We ran SevenNet-0 (machine-learned potential) on Ga$_5$Al$_2$As$_4$Sb$_3$ (No. 160) (-1.5% biaxial strain in the (10-10) plane) and found that its volume is 25.9 Å³ per atom.
When Au$_7$Cu (No. 225) is calculated with EAM (force field), the volume is 16.4 Å³ per atom.
We ran DFT (PBEsol) on CaCoPH (R-3m) and found that its volume is 14.0 Å³ per atom.
When AgZrSe$_2$ (No. 164) is calculated with hybrid DFT (HSE06), the volume is 21.6 Å³ per atom.
We ran HSE06+D3(BJ) on P2Te2S (R-3m) and found that its volume is 21.3 Å³ per atom.
We ran DFT-LDA on ZrW (No. 227) and found that its volume is 17.6 Å³ per atom.
When InSn (No. 123) (+1% uniaxial strain along [100]) is calculated with optPBE-vdW (remark: doubtful: the k-mesh, or the interpolation on it, may be too coarse), the volume is 28.7 Å³ per atom.
We ran TM on KMg4SbBi2 (P4/mmm) (+1.6% uniaxial strain along [001]) and found that its volume is 30.5 Å³ per atom.
We ran PET-OMAD-S (machine-learned potential) on TiNbIn2 (P4/mmm) and found that its volume is 18.7 Å³ per atom.
When SrRhSn (No. 129) (+3% uniaxial strain along [110]) is calculated with r2SCAN+rVV10, the volume is 25.7 Å³ per atom.
When Li$_3$PTe$_4$ (No. 121) is calculated with DFT (PBEsol) (remark: doubtful: it relaxed to a cell whose proportions differ from the given one's by over 8%), the volume is 28.4 Å³ per atom.
We ran DFT (r2SCAN) on LaMg$_2$As$_2$ (No. 12) and found that its volume is 24.0 Å³ per atom.